First-principles data

Within r2SCAN+rVV10, a surface Ti atom (bonded to 5 N, and to S of the adsorbate; 0.1 Å below the adsorbate-free surface's top heavy atom) beside intact adsorbed PhSH on pristine TiN(100) (surface concentration Γ = 0.86 nm⁻²) is found to have a d_min(Ti–N) of 2.06 angstrom, a longest Ti–N bond length of 2.13 angstrom and a surface–adsorbate Ti–S bond length of 2.71 angstrom.